Calculated properties

formula & symmetry & system & method & remark & ΔE_sub [eV] \\
\hline
Zr6NbMoC8 & C2/m & substitutional S on the C site (S_C) (site 2 of 4), 1 in 24 & r2SCAN+SOC & doubtful: it includes the strain energy of another functional's geometry & -1.0 \\
Mn4RuCo3 & Pmmm & substitutional Zn on the Co site (Zn_Co) (site 1 of 2), 1 in 12 & r2SCAN+rVV10 & - & 0.0 \\
Mg3Pt3Zn2 & P63/mcm & substitutional Ga on the Zn site (Ga_Zn), 1 in 8 & PET-OMAD-S (machine-learned potential) & - & -0.3 \\
RuO3 & P6322 & substitutional Cl on the O site (Cl_O), 1 in 18 & LDA & doubtful: it includes the strain energy of another functional's geometry & 1.1 \\
InAl3N4 & P21 & P substituting for N (site 1 of 4), 1 in 16 & LDA & doubtful: it includes the strain energy of another functional's geometry & 3.8 \\
LaRuGe3 & I4mm & substitutional Si on the Ge site (Si_Ge) (5-fold site), 1 in 15 & PET-MAD-S 1.6 (machine-learned potential) & - & 0.0 \\
CaSnO3 & Pnma & substitutional Ta on the Sn site (Ta_Sn), 1 in 8 & r2SCAN & - & -3.2 \\
CaMoO4 & I41/amd & substitutional vanadium on the Mo site, 1 in 6 & HSE06 & - & 1.2 \\